[DFT-PBEsol] ZrWTi2C4 in R-3m, no. 166, (11-20) face, 7.8 Å film: D(E) averaged from about 0.2 eV below to about 0.2 eV above EF = 0.336 states/eV per atom
[DFT-PBE] hexagonal Ni3N, (11-20) face, 11.5 Å film: D(E) averaged from about 0.2 eV below to about 0.2 eV above EF = 0.721 states/eV per atom